Calculated properties

r2SCAN+rVV10 with HSE06 band edges gives the point defect Ba_Cd in zinc blende CdTe a highest stable charge of 1 e and a lowest stable charge of 0.00 e. HISS gives the point defect Bi_La in hexagonal La2O3 (total magnetic moment 1 μB for q = -1 and 0 μB for q = -2) (remark: one charge is never the lowest (negative U); the same atoms are lower as another defect; such values missed their lab check) a relaxation energy (charge -1, from the geometry of charge -2) of 1.20 eV, a Huang Rhys factor (charge -1, from the geometry of charge -2) of 54, an effective phonon energy (charge -1, along the -1/-2 configuration coordinate) of 18 meV, a relaxation energy (charge -2, from the geometry of charge -1) of 1.29 eV, a Huang Rhys factor (charge -2, from the geometry of charge -1) of 49 and an effective phonon energy (charge -2, along the -1/-2 configuration coordinate) of 22 meV. r2SCAN gives the La_Hf–Cu_i center in m-HfO2 (charge 0, atom: Cu with 5 O at 1.96 to 2.49 Å and 3 Hf at 2.50 to 2.79 Å, part of the defect) a Bader charge of Cu (ground state) of 0.64 e. r2SCAN gives the point defect Br_O in bixbyite In2O3 (Ia-3, #206) (total magnetic moment 0 μB for q = +3 and 1 μB for q = +2) (remark: one charge would lose its carrier to a band; from an extrapolated curve; such values missed their lab check) a relaxation energy (charge +3, from the geometry of charge +2) of 2.00 eV and a Huang Rhys factor (charge +3, from the geometry of charge +2) of 69. r2SCAN predicts that the point defect N_i in zircon (ZrSiO4) (ground-state configuration along the migration path) (remark: not checked against measurements) has a relaxation volume (charge +3, Fermi level at the valence band top) of 8.9 Å³ and a relaxation volume (charge +3, Fermi level at the conduction band bottom) of 22.1 Å³. RPBE//r2SCAN+rVV10 predicts that the reaction InMe3 → InMe2* + Me* (dissociative adsorption) on clean w-ZnO(10-10) (A = 1.34 nm² per surface cell) (remark: not checked against measurements) has an adsorption energy before reaction (negative if bound) of -0.66 eV and a reaction energy (from the separated reactants to the product) of -0.58 eV. r2SCAN on HSE06 geometries predicts that Mn on Ga's site next to a vacancy of N in wurtzite GaN (P63mc) (charge 0, spin 5/2, about Cs symmetry, nucleus: Ga with 4 N at 1.92 to 1.97 Å, 3.25 Å from the atom with the most spin, mean of 2 alike) has a quadrupole coupling eQVzz/h of ⁶⁹Ga of -8.09 MHz and a net spin on the atom (in its Voronoi cell) of 0.008 electrons. r2SCAN with half a core hole gives an O atom (neighbours Ga at 1.85 Å (which has 4 O), In at 2.06 Å (4 O), Zn at 2.06 Å (4 O); 3.37 Å from the defect) at an O vacancy (charge +2; the missing O was bonded to 1 In, 1 Ga and 1 Zn; nearest metals Ga at 2.0 Å, Zn at 2.3 Å, In at 2.8 Å, Ga at 3.1 Å and Zn at 3.1 Å) in a-In–Ga–Zn–O with cation ratio In:Ga:Zn = 1:4:1 (spectral broadening 1 eV, measured ZnO peak used as the energy calibration standard) (remark: such values missed their lab check; a learned potential made the glass; includes a lasting rearrangement of the glass) an onset of the O K-edge absorption (where the cross-section reaches 0.25 Mb) of 531.34 eV, a centroid of the O K-edge absorption (over 528 to 548 eV) of 538.63 eV, a peak energy of the O K-edge absorption (1st of 3 peaks) of 534.4 eV, a peak energy of the O K-edge absorption (2nd of 3 peaks) of 536.6 eV and a peak energy of the O K-edge absorption (3rd of 3 peaks) of 541.8 eV.